First-principles data

SiO2 on Si0.75Ge0.25(110) coherently strained to Si, Si dangling bond (backed by three Si, a centre of the Pb family) near the interface, 0.7 Å into the Si0.75Ge0.25 from interface 2, total charge 0, reaction: Si-H + H2O → Si-OH + H2
functional: HSE06 hybrid DFT
remark: one path at one site in one model; the bonds that change differ from those named; the reactants have a lower arrangement; not checked against measurements
E(initial) w.r.t. isolated passivated site (q = 0) + gas-phase H2O: 0.70 eV

a Si dangling bond (backed by two Si and one O) near the interface of HfO2 on Si(001), 0.6 Å into the Si from interface 2, the lower (001) face of Si against HfO2, total charge 0, reaction: Si-H + H2O → Si-OH + H2
functional: HISS
remark: one path at one site in one model; not checked against measurements
E(initial) w.r.t. isolated passivated site (q = 0) + gas-phase H2O: -0.14 eV
E_FS relative to isolated neutral passivated site + H2O(g): -0.92 eV

threefold-coordinated Si with back bonds to one Ge, one O and one Si near the interface of HfO2/SiO2 on Si-strained Si0.5Ge0.5(001), 0.4 Å into the Si0.5Ge0.5 from interface 4, the lower (001) face of Si0.5Ge0.5 against SiO2, total charge 0, reaction: Si-H + H2O → Si-OH + H2
functional: HSE06 hybrid DFT
remark: one path at one site in one model; the molecule starts bonded to another atom; not checked against measurements
E(initial) w.r.t. isolated passivated site (q = 0) + gas-phase H2O: -1.16 eV